Crystal  Case  Method  Remark  Result
InGaZnO4 (amorphous, quench rate = 270 K/ps)  Zn atom (bonded to 5 O; 2.93 Å from the defect) at interstitial H (charge +1; as a hydroxyl; nearest metals Ga at 2.5 Å, Ga at 2.6 Å, Ga at 2.7 Å, In at 2.8 Å and Zn at 2.8 Å)  LAK on r²SCAN geometries  such values missed their lab check; a learned potential made the glass  electric quadrupole interaction constant C_Q(⁶⁷Zn) -13.2 MHz
amorphous InGaZnO_x (In/Ga/Zn molar ratio 1/1/2)  Zn atom (bonded to 4 O; to 5 O without the defect; 2.58 Å from the defect) at an O vacancy holding two H (charge +2; as one H on metal and a hydroxyl; the missing O was bonded to 1 In and 3 Zn; nearest metals Zn at 2.0 Å, Zn at 2.0 Å, In at 2.1 Å, Zn at 2.4 Å and Zn at 3.6 Å)  HSE06 on r²SCAN geometries  such values missed their lab check; a learned potential made the glass  electric quadrupole interaction constant C_Q(⁶⁷Zn) -27.1 MHz
amorphous In-Zn oxide (In:Zn = 1:3)  Zn atom (bonded to 4 O; 3.89 Å from the defect) at an O vacancy (charge +2; the missing O was bonded to 1 In and 3 Zn; nearest metals Zn at 1.7 Å, In at 2.0 Å, Zn at 2.6 Å, Zn at 3.1 Å and Zn at 3.2 Å)  r²SCAN  such values missed their lab check; a learned potential made the glass  electric quadrupole interaction constant C_Q(⁶⁷Zn) 29.5 MHz; η (EFG) 0.62
amorphous InGaZnO_x (In/Ga/Zn molar ratio 1/3/2)  Zn atom (bonded to 4 O; 3.69 Å from the defect) at an O vacancy holding one H (charge +1; as H on metal; the missing O was bonded to 1 In, 1 Ga and 2 Zn; nearest metals Ga at 1.8 Å, Zn at 1.9 Å, In at 2.4 Å, Zn at 2.6 Å and Ga at 3.6 Å)  LAK on r²SCAN geometries  such values missed their lab check; a learned potential made the glass  electric quadrupole interaction constant C_Q(⁶⁷Zn) -22.3 MHz
amorphous In-Ga-Zn oxide (In:Ga:Zn = 5:1:6)  Zn atom (bonded to 4 O at 1.94 to 2.02 Å) (the higher in coupling of 2 such), defect-free, quenched sample 2  LAK on r²SCAN geometries  such values missed their lab check; a learned potential made the glass  electric quadrupole interaction constant C_Q(⁶⁷Zn) 31.4 MHz
amorphous gallium-zinc oxide (1:5 Ga:Zn)  Zn atom (bonded to 4 O; 3.71 Å from the defect) at interstitial H (charge +1; as a hydroxyl; nearest metals Ga at 2.3 Å, Zn at 2.6 Å, Ga at 2.7 Å, Zn at 2.9 Å and Zn at 3.1 Å)  HSE06 on r²SCAN geometries  such values missed their lab check; a learned potential made the glass  electric quadrupole interaction constant C_Q(⁶⁷Zn) 14.7 MHz
amorphous InGaZnO_x (In/Ga/Zn molar ratio 1/1/4)  Zn atom (with a share of the trapped electrons; neighbours O at 1.94, 2.02 and 2.26 Å; nearest metal Ga at 2.62 Å; 1.51 Å from the defect) at an O vacancy (charge 0; the missing O was bonded to 1 In, 1 Ga and 1 Zn; nearest metals Ga at 1.4 Å, Zn at 1.5 Å, In at 2.8 Å, Ga at 3.3 Å and Zn at 3.5 Å)  HSE06 on r²SCAN geometries  such values missed their lab check; a learned potential made the glass  electric quadrupole interaction constant C_Q(⁶⁷Zn) 25.7 MHz; η (EFG) 0.69
amorphous indium-zinc oxide (1:5 In:Zn)  Zn atom (bonded to 4 O; 3.56 Å from the defect) at an O vacancy (charge 0; the missing O was bonded to 4 Zn; nearest metals Zn at 1.4 Å, Zn at 1.7 Å, Zn at 2.1 Å, Zn at 2.5 Å and Zn at 3.6 Å)  r²SCAN  such values missed their lab check; a learned potential made the glass  electric quadrupole interaction constant C_Q(⁶⁷Zn) 21.3 MHz; η (EFG) 0.49
amorphous indium-zinc oxide (1:1 In:Zn)  Zn atom (bonded to 4 O at 1.87 to 2.17 Å), defect-free quenched configuration #4  LAK on r²SCAN geometries  such values missed their lab check; a learned potential made the glass; the sign means little, as η is near 1  electric quadrupole interaction constant C_Q(⁶⁷Zn) 23.7 MHz